Calculated properties

BH3 adsorbate on a clean RuAl(110) substrate, molecular adsorption, coverage 1.00 nm⁻² by r2SCAN+rVV10 (remark: this method missed its lab check; partly dissociated, with a bond stretched by over 18%; counts from the monomer, though the vapour can be largely dimers) -> ΔE_ads (negative means binding) -2.91 eV
c-[C(C(CH3)2)CHCHC(CH2)CHCH]* + O* → c-[C(C(CH2)(CH3))CHCHC(CH2)CHCH]* + OH* on Ru(0001) by RPBE//rev-vdW-DF2 (remark: not checked against measurements) -> reaction energy at infinite separation of the adsorbed species 0.36 eV
wurtzite-structure AlN containing 8.33 at.% boron and 8.33 at.% lanthanum relative to total cations, fully relaxed, single Al40B4La4N48 SQS by LDA (remark: the same calculation in r2SCAN+rVV10 missed its lab check) -> thickness-mode electromechanical coupling coefficient kt² 8.8 %
gas-phase dissociative electron attachment e⁻ + Hdmamp → (CH3)2NCH2C(CH3)2 + OH⁻, parent molecule: 1-dimethylamino-2-methyl-2-propanol by r2SCAN-D4//ωB97X-D3(BJ) (remark: not checked against measurements) -> thermochemical threshold at 0 K 2.09 eV
Si (silicon), Sn–Pt complex (SnSi–PtSi), μ_tot(q = +2) = 0 μB, μ_tot(q = +1) = 1 μB by DD-r2SCAN + one-dimensional multiphonon theory with HSE06 coupling (remark: such values missed their lab check badly, and real capture can be far faster) -> hole-capture cross section of the +1 charge state at 300 K, direct multiphonon process 1.7e-16 cm²
gas-phase reaction W(OEt)6 → WH(OEt)5 + MeCHO by ωB97M(2)//PBE0-D3(BJ) (remark: not checked against measurements) -> ΔH‡ (298 K), one step 221.7 kJ/mol
neutral Ge atom interacting with a neutral Br atom in vacuum, lowest-energy electronic state found by scalar-relativistic r2SCAN -> energy difference ΔE between the second-lowest and lowest electronic configurations found at a separation of 0.25 Å 0.51 eV, energy difference ΔE between the second-lowest and lowest electronic configurations found at a separation of 0.4 Å 0.71 eV, energy difference ΔE between the second-lowest and lowest electronic configurations found at a separation of 0.5 Å 0.70 eV, energy difference ΔE between the second-lowest and lowest electronic configurations found at a separation of 0.6 Å 0.60 eV, energy difference ΔE between the second-lowest and lowest electronic configurations found at a separation of 0.7 Å 0.54 eV
the gas-phase reaction HfCp2Cl2 + H2O → HfCpCl2(OH) + CpH by CCSD(T)//PBE0-D3(BJ) (remark: not checked against measurements) -> heat of reaction at 298 K (ΔH, negative if exothermic) 8.9 kJ/mol
the gas-phase dissociative electron attachment e⁻ + CrOCl → CrCl⁻ + O by ωB97M-V//ωB97X-D3(BJ) (remark: not checked against measurements; unsure, as CCSD(T) disagrees; a ground state's spin is unsure) -> thermochemical threshold at 0 K 3.60 eV
unsupported 6-cation-layer Hf0.5Zr0.5O2 (100) slab cleaved from the antipolar Pbca phase, indices defined for lattice constants 10.0, 5.2, 5.1 Å, hafnium and zirconium occupying alternate planes, double-sided adsorption with 1 H2O per side in a 27 Å² cell by r2SCAN on r2SCAN+rVV10 geometries (remark: not checked against measurements) -> excess energy over the bulk monoclinic (P21/c) polymorph and free H2O molecules at 0 K 273.8 meV per cation, polymorph energy of the bulk from which the slab was cut, measured from the monoclinic (P21/c) bulk 40.9 meV per cation
Pca2_1 ZrO2 (011) slab in vacuum (12 cation layers), polar c axis, OH⁻ groups added to the positive face and H⁺ ions to the negative face, 1 of each per 38 Å² surface cell by r2SCAN on r2SCAN+rVV10 geometries (remark: not checked against measurements; rough, as the bare film leaves this phase) -> total-energy change per pair of compensating surface charges, relative to the bare film, with H2O consumed (negative if favored) -1.166 eV
TiSi2-type titanium digermanide, r²SCAN geometry, a < b < c setting by HSE06 + Boltzmann transport with a constant relaxation time (remark: the same calculation in r2SCAN missed its lab check on Hall coefficients for a constant mean free path; the mean Hall coefficient's sign depends on the scattering that is assumed) -> initial slope dρ_H/dB of the ordinary Hall resistivity for B ∥ a at 295 K (negative if electron-like) -0.769 ×10⁻¹⁰ m³/C, ordinary low-field Hall coefficient R_H for B ∥ b at 295 K (negative for electrons) -1.11 ×10⁻¹⁰ m³/C, ordinary part of the weak-field Hall coefficient at 295 K for H//c (R_H < 0 if electron-like) -1.36 ×10⁻¹⁰ m³/C, directional mean of the ordinary Hall coefficient for ω_cτ ≪ 1 at 295 K (R_H < 0 for electrons) -1.08 ×10⁻¹⁰ m³/C